Calculations on AlGa₄Sb₃As₂ (Imm2) with MACE-MPA-0 (machine-learned potential) yield an energy of formation of -0.23 eV per atom.